Calculated properties

- low-density non-crystalline InGaZnO4 (mass density 5.53 g/cm³), O atom (bonded to 3 In and 1 Zn; 3.80 Å from the defect) at an O vacancy holding one H (charge -1; as H on metal; the missing O was bonded to 4 In; nearest metals In at 1.9 Å, In at 2.0 Å, In at 2.5 Å, In at 2.7 Å and Ga at 3.6 Å): r2SCAN (remark: such values missed their lab check; a learned potential made the glass; metals trap two of the electrons, and in HSE06 such forms are almost never as stable as charge +1; includes a lasting rearrangement of the glass) oxygen-17 quadrupolar coupling C_Q -1.38 MHz, η (EFG) 0.74